Calculated properties

r2SCAN+rVV10//rev-vdW-DF2 run on reaction CF3C(O)2CHC(CF3)O* → hfac* + O* on Ir(100), hfac: hexafluoroacetylacetonate (remark: the same calculation in rev-vdW-DF2 missed its lab check) finished: activation barrier from the adsorbed reactant = 0.33 eV
r2SCAN run on non-polar orthorhombic Hf0.5Zr0.5O2 (space group Pbcn) co-doped with 3.12 cat.% Ba and 6.25 cat.% Ta, 0 GPa, Zr15Hf14Ta2BaO64 quasirandom supercell, single configuration (remark: not checked against measurements) finished: energy relative to the polar Pca21 phase = 27.4 meV per formula unit